First-principles data

compound; case; functional; remark; quadrupole coupling C_Q of ⁶⁷Zn [MHz]
amorphous InGaZnO4 of low density (5.53 g/cm³); "Zn atom (bonded to 4 O; 3.72 Å from the defect) at an O vacancy (charge 0; the missing O was bonded to 1 Ga and 3 Zn; nearest metals Zn at 1.7 Å, Ga at 1.8 Å, Zn at 2.2 Å, Zn at 3.3 Å and Zn at 3.5 Å)"; LAK on r2SCAN geometries; "such values missed their lab check; a learned potential made the glass; the sign means little, as η is near 1"; 28.0